Simulation summary

DFT-r2SCAN run on Nb₆RuAu (Pm-3, no. 200) finished: density of states N(E) averaged over approximately EF ± 0.2 eV = 0.711 states/eV per atom